DFT results

Q: What does DFT (PBEsol) give for LaLuCu2O2Se2 (space group No. 99) ((100) biaxial strain, ε = -1%)?
A: The lowest optical phonon at the zone centre (negative if imaginary) is 56.78 cm⁻¹.

Q: What does DFT (PBEsol) give for Zr2CrAu (space group Fm-3m) (on the lattice of Zr2MoAu)?
A: The lowest optical phonon at the zone centre (negative if imaginary) is 118.7 cm⁻¹.